Computed values

At the r²SCAN level, a Ga atom (bonded to 4 O; 3.38 Å from the defect) at interstitial H (charge -1; as a hydroxyl; nearest metals Zn at 2.5 Å, In at 2.9 Å, Ga at 3.3 Å, Ga at 3.4 Å and Zn at 3.6 Å) in low-density amorphous InGaZnO4 (4.75 g/cm³) (remark: such values missed their lab check; a learned potential made the glass; it may ionize in a larger cell; metals trap two of the electrons, and in HSE06 such forms are almost never as stable as charge +1) shows a ⁷¹Ga C_Q of 11.7 MHz and an electric-field-gradient (EFG) asymmetry η of 0.48. According to LAK on r2SCAN geometries, a Ga atom (bonded to 5 O; 3.48 Å from the defect) at interstitial H (charge -1; as a hydroxyl; nearest metals Zn at 2.4 Å, In at 2.7 Å, In at 2.8 Å, Ga at 2.8 Å and Ga at 3.0 Å) in a-InGaZnO (In:Ga:Zn = 1:3:2) (remark: such values missed their lab check; a learned potential made the glass; it may ionize in a larger cell; metals trap two of the electrons, and in HSE06 such forms are almost never as stable as charge +1; the sign means little, as η is near 1) has a ⁷¹Ga C_Q of -15.6 MHz.